Calculated properties

r2SCAN+rVV10//rev-vdW-DF2 gives Ir(CH2CHCH2)(CO)3 adsorbed on Si-terminated IrSi(011) (axes b < a < c) (remark: the same calculation in rev-vdW-DF2 missed its lab check on binding energies) a harmonic free energy of adsorption at 10 Pa (200 °C) of -1.88 eV, a harmonic free energy of adsorption at 10 Pa (300 °C) of -1.54 eV and a harmonic free energy of adsorption at 10 Pa (400 °C) of -1.21 eV.
transition-state theory on optB88-vdW//r2SCAN+rVV10 predicts that the reaction Ru(tmm)(CO)3 → Ru(tmm)(CO)3* (between the inhibitors; Ru(tmm)(CO)3 = tricarbonyl(trimethylenemethane)ruthenium) at a full inhibitor layer of acetylacetone (enol) (bound by Hacac → C5H7O2* + ½ H2; 2.5 per nm²), less one molecule per cell, on clean Ru(0001) surface (1.57 nm² slab cell, gas phase at 10 Pa) (remark: not checked against measurements; from a constrained structure, not a true saddle; the top may be a constrained point on the way into the layer; with estimated vibrations) has a log10 of the net rate per site in s⁻¹, ignoring competing reactions (150 °C) of 4.1, a log10 of the net rate per site in s⁻¹, ignoring competing reactions (250 °C) of 3.7 and a log10 of the net rate per site in s⁻¹, ignoring competing reactions (350 °C) of 2.9.
r2SCAN+rVV10//rev-vdW-DF2 predicts that SiH<sub>2</sub>Cl<sub>2</sub>* → SiH<sub>2</sub>Cl* + Cl* on Mo(111) (remark: the same calculation in rev-vdW-DF2 missed its lab check; it probably has a faster way to split) has an activation barrier from the adsorbed reactant of 0.05 eV and an energy of the transition state relative to the gas-phase reactant of -2.19 eV.
r2SCAN + defect scattering theory gives boron replacing silicon in TiSi<sub>2</sub> [No. 63] (Si (4c), 1NN: Si, 2.38 Å) (remark: not checked against measurements) a residual resistivity in the dilute limit (averaged over directions) of 3.83 μΩ cm per at.%, a residual resistivity in the dilute limit (along a) of 2.95 μΩ cm per at.%, a residual resistivity in the dilute limit (along b) of 6.24 μΩ cm per at.% and a residual resistivity in the dilute limit (along c) of 2.30 μΩ cm per at.%.
HSE06 on r2SCAN geometries gives an O atom (bonded to 1 In, 1 Ga and 1 Zn at 1.92 to 2.10 Å) in In-Ga-Zn oxide (amorphous, 2:1:3 metal atomic ratio) (quenched, defect-free, sample ID 1) (remark: such values missed their lab check; a learned potential made the glass) a quadrupole coupling C_Q of ¹⁷O of -3.62 MHz.
RPBE at r2SCAN's lattice predicts that F on C's site next to a vacancy of C in 4H-SiC [P63mc] (4H polytype, charge +3, C1 symmetry) has a bond length F-Si (the shortest at the defect) of 1.896 Å.
r2SCAN-D4//ωB97X-D3(BJ) predicts that the gas-phase dissociative electron attachment e⁻ + MoCl3(NEtMe) → MoCl3 + NEtMe⁻ (remark: not checked against measurements) has a thermochemical threshold energy at 0 K of 2.37 eV.
HSE06//r2SCAN+rVV10 predicts that a structurally rearranged OH-functionalized amorphous Al<sub>2</sub>O<sub>3</sub> surface following OH-to-Cl ligand exchange at 3.6 nm⁻² (surface unit cell of 1.11 nm²) (remark: a rebuilt layer, which a real surface needn't reach; one patch of a glass that a learned potential made) has a shift of the vacuum level from the unmodified surface (against the potential deep in the slab) of 2.38 eV.
PBE0-D3(BJ)//ωB97X-D3(BJ) gives the gas-phase ion-pair formation e⁻ + Hf(NH2)2(NMe2)2 → Hf(NH2)(NMe2)2⁺ + NH2⁻ + e⁻ (remark: not checked against measurements) a thermochemical threshold energy at 0 K of 9.31 eV.
optB88-vdW//rev-vdW-DF2 gives CH<sub>3</sub>NHC(ads) on Cu(111) (remark: the same calculation in rev-vdW-DF2 missed its lab check) a formation energy (against CH4(g), NH3(g) and H2(g)) of 2.99 eV.
r2SCAN on r2SCAN+rVV10 geometries gives a slab model of the orthorhombic Pca21 HfO<sub>2</sub> (101) surface (free-standing, 10 cation layers) (c as the polar axis, unpassivated) (remark: not checked against measurements; includes the effect of the field from its faces' net charge; it may have no barrier to the lower form; only metastable) an excess energy per surface area (mean of both faces, relative to the crystal) of 2.188 J/m² and an energy relative to the bulk monoclinic (P21/c) phase of 558.7 meV per cation.
LAK on r2SCAN geometries gives an In atom (bonded to 6 O; 3.64 Å from the defect) at an O vacancy holding one H (charge -1; as H on metal; the missing O was bonded to 3 In and 1 Ga; nearest metals In at 1.7 Å, Ga at 2.2 Å, In at 2.2 Å, Ga at 2.5 Å and Ga at 3.5 Å) in amorphous In-Ga oxide (In:Ga = 2:1) (remark: such values missed their lab check, which had only other elements; a learned potential made the glass; metals trap two of the electrons, and in HSE06 such forms are almost never as stable as charge +1) a quadrupole coupling C_Q of ¹¹⁵In of -79 MHz.
a collision-limit estimate on CCSD(T)//PBE0-D3(BJ) gives the gas-phase reaction SnCl3(NC4H8) → SnCl3 + NC4H8 (NC4H8: pyrrolidino) (remark: not checked against measurements) a log10 of an upper bound on the high-pressure rate constant in s⁻¹ (200 °C) of -8.4, a log10 of an upper bound on the high-pressure rate constant in s⁻¹ (300 °C) of -3.4 and a log10 of an upper bound on the high-pressure rate constant in s⁻¹ (400 °C) of 0.0.
r2SCAN+rVV10 gives the 180° domain wall on (10-10) in wurtzite Ga0.917Y0.083N (the zigzag inversion boundary IDB*, one random arrangement of 216 sites) (remark: not checked against measurements) a wall energy of 261 mJ/m² and a mean barrier for the wall to move one step, held flat of 524 mJ/m².
rev-vdW-DF2//r2SCAN+rVV10 gives the reaction C5H13O2Si* + H* → C3H8 + C2H6O2Si* at a full inhibitor layer of trimethoxy(propyl)silane (bound by Si(nPr)(OMe)3 + H* → SiC5H13O2* + CH4O; 2.0 per nm²) on amorphous TiO<sub>2</sub> surface with an OH density of 4.1 nm⁻² (1.46 nm² surface unit cell) (remark: r2SCAN+rVV10 missed its lab check on layers' densities and losses; one patch of a glass that a learned potential made; other bonds change too) a reaction energy (to the adsorbed products) of -0.10 eV, a reaction energy (to the separated products) of 0.13 eV and a desorption energy of the gaseous product of 0.23 eV.
ωB97X-D3(BJ) gives gaseous InH(OEt) (name: ethoxohydridoindium) a Hirshfeld charge on the In atom of 0.43 e, a Hirshfeld charge on the lone H on the central In of -0.12 e, a Hirshfeld charge on the ethoxo ligand of -0.31 e, a Hirshfeld spin population on the In atom of 0.68, a Hirshfeld spin population on the lone H on the central In of 0.18 and a Hirshfeld spin population on the ethoxo ligand of 0.14.
HSE06 on r2SCAN+rVV10 geometries gives zinc blende GaN with Ca on 12.5% of the cation sites and Ti on 12.5% of the cation sites (stress-free, one quasi-random Ga36Ca6Ti6N48 cell) (remark: not checked against measurements; sensitive to the k-mesh or electronic state) an energy relative to the wurtzite phase of 23.3 meV per formula unit.
r2SCAN+rVV10//rev-vdW-DF2 gives SiFI2* → SiI2* + F* on the Si-terminated tetragonal WSi2(112) surface (remark: not checked against measurements; the surface itself rearranges; a pose with a barely broken bond is lower) a reaction energy (each species adsorbed separately) of -0.38 eV.
DD-RSH-CAM gives magnesium replacing lithium in ferroelectric TaLiO<sub>3</sub> (remark: this method missed its lab check on levels) a zero phonon line (hole capture at charge 0) of 6.17 eV, a relaxation energy (hole capture at charge 0) of 0.85 eV, a mean phonon energy (hole capture at charge 0) of 97 meV, a lower bound on the Huang Rhys factor (hole capture at charge 0) of 8.8, a classical barrier to nonradiative capture (hole capture at charge 0) of 8.28 eV and an emission peak if radiative (hole capture at charge 0) of 5.32 eV.
r2SCAN+rVV10 predicts that the reaction Cl* + H* → HCl(g) (recombinative desorption) at neighbouring atoms of two dimers in one row (Ge-Cl and Ge-H) on otherwise H-covered Si(001)-2×1, with its top three layers of Ge (surface cell area 2.36 nm²) has a zero-point correction to the reaction energy (to the separated products) of -0.06 eV.
r2SCAN on r2SCAN+rVV10 geometries gives a Zr atom (in Cl3Zr; bonded to 3 Cl, and to 4 N of the surface) of the adsorbed product of the step N-H* + ZrCl4 → N-ZrCl3* + HCl on β-Si<sub>3</sub>N<sub>4</sub>(0001) (6.0 NH<sub>2</sub>/nm², 6.0 NH/nm²) (coverage = 0.67/nm2) (remark: the product may have lower forms) a Bader charge of Zr (ground state) of 2.45 e.
r2SCAN predicts that F-43m 3C-SiC with Al impurities filling 3.12% of the Si sites (N_Al = 1.5×10²¹ cm⁻³) (periodic neutral impurities, r2SCAN lattice of the undoped host, spin-orbit coupling neglected) (remark: not checked against measurements) has a shift of the valence band edge on doping (aligned at the host's cores) of 0.091 eV, a spectral weight kept by the valence band edge of 94 %, a share of the valence band edge on Al of 2.1 %, a shift of the conduction band edge on doping (aligned at the host's cores) of 0.078 eV, a spectral weight kept by the conduction band edge of 99 % and a share of the conduction band edge on Al of 1.5 %.
HSE06 on r2SCAN geometries gives a Zn atom (bonded to 3 O; 2.88 Å from the defect) at interstitial H (charge +1; as a hydroxyl; nearest metals Ga at 2.4 Å, Zn at 2.7 Å, Zn at 2.9 Å, Zn at 2.9 Å and Ga at 3.1 Å) in low-density amorphous InGaZnO<sub>4</sub> (5.24 g/cm³) (remark: such values missed their lab check; a learned potential made the glass) a quadrupole coupling C_Q of ⁶⁷Zn of 47.1 MHz.
PBE0-D3(BJ)//ωB97X-D3(BJ) predicts that gaseous BMeF (name: fluoro(methyl)boron) has an adiabatic ionization energy of 7.00 eV.